formula & symmetry & functional & elastic stiffness c44 [GPa] & Poisson's ratio (Voigt–Reuss–Hill average) & longitudinal wave velocity of the polycrystalline aggregate [km/s] & polycrystalline shear wave velocity [km/s] & θ$_{D}$ from the mean sound velocity [K] \\
\hline
Hg$_{2}$Mg$_{5}$S$_{6}$Te & No. 160 & PET-OMat-S (machine-learned potential) & 14.69 & 0.343 & 4.299 & 2.101 & 238.3 \\